First-principles data

According to ωB97M-V/SMD//B3LYP-D4, hydrolytic Si–N scission mediated by aqueous NH3 in a Si(NH2)2F-N(SiH3)2 cluster representing silicon nitride (3 extra explicit H2O, [etchant] = 1 M, associative pathway) (remark: this method missed its lab check) has a ΔE_elec of the reactant complex vs. separated reactants of -35.2 kJ mol⁻¹, an electronic energy of the Si–O bond-forming first transition state with respect to the separated reactants of -26.0 kJ mol⁻¹, an electronic energy of intermediate 1 (adduct) referenced to the infinitely separated reactants of -43.5 kJ mol⁻¹, an electronic energy of TS2 (H transfer) relative to the separated reactants of -40.4 kJ mol⁻¹, a ΔE_el(separated reactants → adduct IM2) of -64.6 kJ mol⁻¹ and a TS3 electronic energy (H transfer, vs. free reactants) of -47.1 kJ mol⁻¹. At the r2SCAN on r2SCAN+rVV10 geometries level, a Cl atom (bonded to Ta; Cl-Ta 2.32 Å) of intact adsorbed TaCl5 on clean monoclinic ZrO2(-111) surface (adsorbate coverage of 0.75 per nm²) shows a Q_Bader of Cl (ground state) of -0.54 e, a net Bader charge of the core-ionized chlorine atom, core-hole charge included of 0.10 e and a ΔN_Bader of the adsorbate (core-hole state minus ground state, overestimates charge transfer) of 0.25. According to PBEsol ΔSCF on r2SCAN+rVV10 geometries, a Si atom (bonded to C and 3 Cl, and to O of the surface) of intact adsorbed Si(nPr)Cl3 on hydroxylated anatase TiO2(001) slab with 4.7 terminally bound OH per nm² of surface (adsorbate coverage of 0.78 per nm²) (remark: not checked against measurements; the real surface's full reconstruction is left out) has a core-level Si 2p3/2 binding-energy shift (relative to Si bonded to C and 3 Cl in gaseous Si(nPr)Cl3) of -1.12 eV. According to r2SCAN+rVV10, the removal of one surface atom as GaCl3(g) on GaN(0001), with NH2 on three in four of the top Ga atoms and NH3 on the rest, after adsorbing 7.6 HCl per nm² (1.05 nm² cell) (remark: not checked against measurements; a rebuilt layer, which a real surface needn't reach; an upper bound; the polar slab has an unscreened field) has a removal energy at the easiest site found, with any ligands taken from the surface of 4.05 eV. At the rev-vdW-DF2//r2SCAN+rVV10 level, the reaction O-Ti(C5H5)(NMe2)2* + O3 → O-Ti(NMe2)2(C5H5O3)* (oxidant's insertion; following O-H* + TiCp(NMe2)3 → O-Ti(C5H5)(NMe2)2* + HNMe2; the grafted Ti is bonded to one O of the surface) on α-cristobalite SiO2(101) surface with a single-silanol density of 4.9 nm⁻² (surface cell area 1.63 nm²) (remark: not checked against measurements; an electron probably moves on adsorption; the surface has already gained unpaired spins) shows an adsorption energy prior to reaction, negative for binding of -0.95 eV. According to PBEsol, Hf diffusion in the Ir bulk (remark: the same calculation in r2SCAN missed its lab check) has an overall diffusion activation energy (migration plus any defect formation) of 4.53 eV. At the HSE06 level, a C_{O} center in wurtzite ZnO [P6_3mc, #186] (total magnetic moment 0 μB for q = +4 and 1 μB for q = +3) (remark: the same atoms are lower as another defect; one charge is never the lowest (negative U); an unsure charge correction; such values missed their lab check) shows a Franck–Condon relaxation energy in charge state +4 after a vertical transition from charge state +3 of 1.18 eV, an electron–phonon coupling strength (Huang–Rhys factor) in charge state +4, from the geometry of charge state +3 of 66, a ħΩ (charge +4, +4/+3 configuration coordinate) of 15 meV and a ħΩ (charge +3, +4/+3 configuration coordinate) of 16 meV. At the RPBE at r2SCAN's lattice level, the N_{O}–Cu_{i} center in sapphire (Al2O3) (defect charge +1, C1 point symmetry) shows an average N–Al bond length (2 bonds of the defect N, 80-site supercell, single k-point) of 1.903 Å.